Simulation summary

crystal, case, theory, remark, result
amorphous Si42C10O64 cell representing H-free SiOC with 9 at.% C, "reaction Si-O + CH3OH → Si-OCH3 + H-O of one molecule with one Si-O bond, representative scissile bond of 1.67 Å, attacked Si center bearing 3 O and 1 C, departing O 2-fold coordinated by Si with a bond angle of 131°", r2SCAN on r2SCAN+rVV10 geometries, "barely checked against measurements; the glass is a bond-switching model; probably about 0.2 eV too low, to judge by coupled cluster on molecules", transition-state energy (relative to the free gas and the empty glass) 2.24 eV
"H-passivated diamond(111), one H on each top C atom", "etch step (*C)3CH + NF2(g) → (*C)3C• + NHF2(g) (NF2• taking H), cell area 0.88 nm²", rev-vdW-DF2//r2SCAN+rVV10, r2SCAN+rVV10 missed its lab check on barriers; semilocal DFT tends to lower or remove radicals' barriers, transition-state energy (relative to the separated reactants) 0.67 eV; reverse barrier (from the adsorbed products) 0.00 eV
amorphous Si40O40N18C10H14 cell representing SiOCN with 11 at.% H, "reaction Si-O + CH3OH → Si-OCH3 + H-O of one molecule with one Si-O bond, representative scissile bond of 1.6 Å, attacked Si center bearing 3 O and 1 C, departing O 2-fold coordinated by Si with a bond angle of 120°", r2SCAN+rVV10, "barely checked against measurements; the glass is a bond-switching model; probably about 0.2 eV too low, to judge by coupled cluster on molecules; the attacked bond doesn't fully break; a higher saddle may lie on the way", transition-state energy (relative to the free gas and the empty glass) 2.16 eV; activation barrier (from the molecule's lowest state beside the bond) 2.97 eV
hydrogenated amorphous silicon carbon nitride (SiCN:H) with 21 at.% H (model composition Si46N32C26H28), "reaction Si-H + H2 → Si-H + H2 of one molecule with one Si-H bond, for cleavage of one typical Si–H bond of length 1.49 Å, Si center bound to 1 H, 1 N and 2 C, departing H bound to 1 Si", r2SCAN+rVV10, "barely checked against measurements; the glass is a bond-switching model; other bonds change too; this glass's gap and easiest reactions may be those of defects; probably about 0.2 eV too low, to judge by coupled cluster on molecules", transition-state energy (relative to the free gas and the empty glass) 2.53 eV; activation barrier (from the molecule's lowest state beside the bond) 2.39 eV
InGaZnO4 in the amorphous state, "reaction Zn-O + H2 → Zn-H + H-O of one molecule with one Zn-O bond, Zn–O scission at a site chosen as representative, 2.06 Å bond, target Zn bound to 5 O, leaving-group O shared by 2 Zn and 2 In at 84°, 115° and 138° to the cleaved bond", r2SCAN+rVV10, "barely checked against measurements; a learned potential made the glass; probably about 0.2 eV too low, to judge by coupled cluster on molecules; the search is unsure in glasses with a metal; reducing the cations instead may be far more favourable", transition-state energy (relative to the free gas and the empty glass) 1.46 eV; activation barrier (from the molecule's lowest state beside the bond) 0.95 eV
porous organosilicate glass (SiCOH) with two methyl groups to three Si (modelled as Si27C18O45H54), "reaction Si-CH3 + CH3OH → Si-OCH3 + CH4 of one molecule with one Si-CH3 bond, at one 1.84 Å bond picked for a low transition state, with the attacked Si bonded to 3 O and 1 C, and the leaving C to 3 H and 1 Si at angles of 111°, 111° and 112° to the bond", r2SCAN+rVV10, "barely checked against measurements; the glass is a bond-switching model; probably about 0.2 eV too low, to judge by coupled cluster on molecules", transition-state energy (relative to the free gas and the empty glass) 1.47 eV; activation barrier (from the molecule's lowest state beside the bond) 2.04 eV
Ge(110) with one H bonded to every outermost Ge atom, "etch step (*Ge)(*GeH)2GeI + I(g) → (*GeH)2GeI2 + *Ge• (I• breaking the Ge-Ge back bond), 1.36 nm² supercell", RPBE//r2SCAN+rVV10, r2SCAN+rVV10 missed its lab check on barriers; semilocal DFT tends to lower or remove radicals' barriers; without the halogen atom's spin-orbit coupling, transition-state energy (relative to the separated reactants) 0.14 eV
Si(111) with one Cl bonded to every outermost Si atom, "etch step Cl(g) → Cl (on the site's own Si), with the surface's Si-Si and Si-Si (the named bond) parted, and Si-Cl formed (the first reaction of Cl• near the Si-Si back bond of (*Si)2SiCl2; once the site has reacted with 1 Cl2), 1.15 nm² supercell", HSE06-D3(BJ)//r2SCAN+rVV10, this method missed its lab check on barriers; an adsorbed atom starts beneath the surface; another bond may react more easily; includes the strain of a crowded layer; semilocal DFT tends to lower or remove radicals' barriers; without the halogen atom's spin-orbit coupling, transition-state energy (relative to the separated reactants) 0.15 eV
As2Se3 in the amorphous state, "reaction As-Se + NH3 → As-NH2 + H-Se of one molecule with one As-Se bond, attack on As bonded to 3 Se, cleaving one typical 2.42 Å bond to Se that bridges 2 As at 100°", rev-vdW-DF2 on r2SCAN+rVV10 geometries, "barely checked against measurements; a learned potential made the glass; probably about 0.2 eV too low, to judge by coupled cluster on molecules", transition-state energy (relative to the free gas and the empty glass) 1.49 eV; activation barrier (from the molecule's lowest state beside the bond) 1.20 eV
phosphosilicate glass with one P to eight Si (modelled as Si32P4O74), "reaction P=O + HCl → P(Cl)-OH of one molecule with one P=O bond, at one 1.45 Å bond picked as typical, with the attacked P bonded to O at 1.45, O at 1.57, O at 1.58 and O at 1.58 Å, and the double bond's O to 1 P", PBE0-D3(BJ) on r2SCAN+rVV10 geometries, "barely checked against measurements; the glass is a bond-switching model; probably about 0.2 eV too low, to judge by coupled cluster on molecules", transition-state energy (relative to the free gas and the empty glass) 1.51 eV; activation barrier (from the molecule's lowest state beside the bond) 1.67 eV
amorphous CaMgSi2O6, "reaction Mg-O + NH3 → Mg-NH2 + H-O of one molecule with one Mg-O bond, at one 2.19 Å bond picked as typical, with the attacked Mg bonded to 6 O, and the leaving O to 1 Si, 2 Mg and 1 Ca at angles of 93°, 113° and 138° to the bond", r2SCAN+rVV10, "barely checked against measurements; a learned potential made the glass; other bonds change too; probably about 0.2 eV too low, to judge by coupled cluster on molecules; the search is unsure in glasses with a metal", transition-state energy (relative to the free gas and the empty glass) 1.58 eV
"a-SiOₓ (x = 1.5, Si44O66 model)", "reaction Si-Si + HCl → Si-Cl + H-Si of one molecule with one Si-Si bond, one typical bond, r = 2.31 Å, attacked Si with CN_O = 1 and CN_Si = 3, leaving Si with CN_O = 3 and CN_Si = 1, leaving-atom angles to the bond 105°/111°/116°", r2SCAN on r2SCAN+rVV10 geometries, "barely checked against measurements; the glass is a bond-switching model; other bonds change too; probably about 0.2 eV too low, to judge by coupled cluster on molecules", transition-state energy (relative to the free gas and the empty glass) 1.76 eV; activation barrier (from the molecule's lowest state beside the bond) 1.81 eV